According to r²SCAN, the (20$\bar{1}$) surface of vanadium diarsenide (VAs$_2$) (C2/m, #12) has a γ$_{surf}$ of 0.97 J m-2.
According to HSE06+SOC, In0.5625Al0.1875Ga0.25As/In0.5625Al0.4375As on InP(001) has an E$_c$(In$_{0.5625}$Al$_{0.4375}$As) - E$_c$(In$_{0.5625}$Al$_{0.1875}$Ga$_{0.25}$As) of 0.285 eV, an E$_v$(In$_{0.5625}$Al$_{0.1875}$Ga$_{0.25}$As) - E$_v$(In$_{0.5625}$Al$_{0.4375}$As) of 0.126 eV, a theoretical band gap E$_g$ of In$_{0.5625}$Al$_{0.1875}$Ga$_{0.25}$As of 0.882 eV and a theoretical band gap E$_g$ of In$_{0.5625}$Al$_{0.4375}$As of 1.29 eV.
At the r²SCAN+rVV10 level, Pnnm FeAs2(010) on P21/m ZrSe3(001) shows a separation work of 0.202 J m-2, a d$_{min}$ (film–substrate) of 2.58 Å and an interface dipole of 0.101 eV.
According to r²SCAN+rVV10 with HSE06 band edges, Ni(111) on a ZnF$_2$(110) substrate has a φ$_{Bn}$ of 1.32 eV.
According to r²SCAN+rVV10, a Sr$_2$Ru$_3$O$_{10}$(100)/Al(111) stack has a separation work of 3.14 J m-2, a d$_{min}$ (film–substrate) of 1.73 Å and a contact potential difference Φ(Sr$_2$Ru$_3$O$_{10}$) − Φ(Al) of 0.00276 eV.
According to r²SCAN+rVV10 with HSE06 band edges, P21/c Sr2B2O5(100) on I-42d CuGaSe2(101), fit 2 has an E$_v$(Sr$_2$B$_2$O$_5$) - E$_v$(CuGaSe$_2$) of -2.42 eV and an E$_c$(Sr$_2$B$_2$O$_5$) - E$_c$(CuGaSe$_2$) of 2.39 eV.
At the r²SCAN with HSE06 band edges level, RhGe on SiGe(001) shows a φ$_{Bn}$ of 0.734 eV and a φ$_{Bp}$ of 0.300 eV.
According to r²SCAN+rVV10, I4/mmm Sr2TiO4(001) on Fd-3m Ge(100) has a d$_{min}$ (film–substrate) of 1.96 Å and an interface dipole of -3.34 eV.
At the r²SCAN+rVV10 level, a ScGe(001)/Te(10$\bar{1}$0) stack shows a d$_{min}$ (film–substrate) of 2.53 Å and an interface dipole of -0.995 eV.
At the r²SCAN+rVV10 level, monolayer MoSeS stacked on monolayer MoSeTe shows an interlayer binding energy of 17.8 meV Å⁻², a d$_{interlayer}$ of 3.65 Å and an interface dipole of 0.166 eV.
At the r²SCAN+rVV10 level, a cubic PbTiO$_3$(100)/NaCl(100) stack, fit 2 shows a separation work of 0.379 J m-2 and a d$_{min}$ (film–substrate) of 2.52 Å.
At the r²SCAN+rVV10 level, a PdCoO$_2$(01$\bar{1}$2)/CaO(100) stack, fit 2 shows a d$_{min}$ (film–substrate) of 2.06 Å and an interface dipole of 1.54 eV.
At the r²SCAN+rVV10 level, Cu(111) on SnO(001) (litharge structure) (remark: this method failed a lab check: a work of adhesion's change between two substrates) shows an ideal work of separation (W$_{sep}$) of 1.35 J m-2, a min(W$_{sep}$, 2γ_metal) of 1.35 J m-2 and a θ$_c$ of 106 °.
According to r²SCAN, Sc$_4$Pb$_2$O (I4/mmm, #139) (remark: the crystal is unstable) has an energy liberated by reaction with solid Al of 0.76 eV per Al atom.
At the r²SCAN level, amorphous SiO2/HfO2 with an oxide layer of U (remark: a learned potential made the glass) shows a threshold-voltage change (ΔV$_{TH}$) of -0.264 V, a Δt (thickness added to the stack) of 4.17 Å and an E$_{form}$ per cation w.r.t. crystalline oxide of 0.264 eV.
At the r²SCAN+rVV10 level, the Hf(10$\bar{1}$0)/α-In$_2$Se$_3$ monolayer (tetrahedral In down) junction (remark: the sheet didn't stay whole) shows an unrelaxed work of separation W$_{sep}$ of 5.73 J m-2, an out-of-plane spacing between the 2D layer and the electrode of 1.32 Å, a work function Φ of the contact of 3.97 eV and a vacuum level shift on adding the 2D layer of 1.44 eV.
According to r²SCAN, Y5Si3 (P63/mcm) has a ρ of 4.43 g/cc, an energy relative to competing phases of -54 meV atom⁻¹, a cohesive energy E$_c$ of 5.11 eV/atom and a N(E$_F$) of 0.51 per eV per atom. Experiment gives Y5Si3 (P63/mcm) a density of 4.514 g/cm³ (X-ray).
At the r²SCAN+rVV10 level, Fm-3m Al(100) on P21/c ZrO2(111) (remark: this method failed a lab check: work of separation) shows a separation work of 1.05 J m-2.
According to r²SCAN+rVV10, P63/mmc Cr2AlC(0001) on Fddd TiSi2(010) has a separation work of 4.70 J m-2, a d$_{min}$ (film–substrate) of 2.32 Å and a contact potential difference Φ(Cr$_2$AlC) − Φ(TiSi$_2$) of 0.151 eV.
According to r²SCAN+rVV10, an YVO$_4$(100)/Ge$_2$As$_2$Te$_5$(0001) stack has a separation work of 0.316 J m-2, a d$_{min}$ (film–substrate) of 3.09 Å and an interface dipole of 0.0609 eV.
At the r²SCAN+rVV10 level, Pt(111) on BaO-ended BaZrO3(001) (cubic perovskite structure) (remark: this method failed a lab check: a work of adhesion's change between two substrates) shows an ideal work of separation (W$_{sep}$) of 0.980 J m-2, a min(W$_{sep}$, 2γ_metal) of 0.978 J m-2 and a θ$_c$ of 122 °.
At the r²SCAN+rVV10 level, Pnma Ir3Si4(100) on Pnma SrHfO3(010), fit 2 shows a d$_{min}$ (film–substrate) of 1.70 Å and an interface dipole of 1.84 eV.
At the r²SCAN+rVV10 with HSE06 band edges level, hexagonal GaN(11$\bar{2}$0) on a GdTaO$_4$(001) substrate (remark: 4f levels left out) shows an E$_v$(GaN) - E$_v$(GdTaO$_4$) of 1.40 eV and an E$_c$(GaN) - E$_c$(GdTaO$_4$) of -1.01 eV.
At the r²SCAN+rVV10 level, a ZrB$_2$(0001)/HfB$_2$(0001) stack, fit 4 shows a separation work of 9.16 J m-2, a d$_{min}$ (film–substrate) of 2.50 Å and a contact potential difference Φ(ZrB$_2$) − Φ(HfB$_2$) of 1.38 eV.